Calculated properties

Compound  Case  Functional  Remark  Result
an α-In2Se3-type monolayer of AlGaSSe2 (Se-Al-S-Ga-Se from the bottom)  the polar form is the one with its fourfold metal below, uniform polarization reversal at fixed lattice  DFT-PBEsol  not checked against measurements  switching barrier from the polar form 11.83 meV per 5-atom cell; back-switching barrier from the reversed form 387.75 meV per 5-atom cell
an α-In2Se3-type monolayer of In2O3  uniform polarization reversal at fixed lattice  DFT (LDA)  not checked against measurements  uniform polarization reversal barrier 0.41 meV per 5-atom cell
an α-In2Se3-type monolayer of AlGaSe3 (Se-Al-Se-Ga-Se from the bottom)  the polar form is the one with its fourfold metal below, uniform polarization reversal at fixed lattice  DFT (LDA)  not checked against measurements  switching barrier from the polar form 6.49 meV per 5-atom cell; back-switching barrier from the reversed form 400.99 meV per 5-atom cell